At the DFT-r2SCAN level, the (001) surface of Mn₂Pt₆Ni (space group Fmmm) (17.4 Å film) (remark: not the ground state) shows a total magnetic moment per atom of 1.1 μB/atom. According to DFT-r2SCAN, MoFe2Co2 (space group P-1) has a total magnetic moment per atom of 1.7 μB/atom. At the DFT-r2SCAN level, the (112̄0) surface of BaOsF₆ (space group R3̄) (7.5 Å film) shows a total magnetic moment per atom of 0.2 μB/atom. According to HISS, the (311) surface of L12 CrPt₃ (space group Pm3̄m) (5.8 Å film) has a total magnetic moment per atom of 0.9 μB/atom.